DFT results

When hexagonal ScNi4Al (space group P-6m2) (partner: Ru(0001)) is calculated with r²SCAN, the r2SCAN work of adhesion to Ru(0001) is 3.72 J m⁻² and the wetting ratio Wad/2γ with Ru(0001) (r²SCAN) is 0.66.